K/AlGaAs2 (110) interface by r²SCAN → γ_int -0.0596 J m⁻²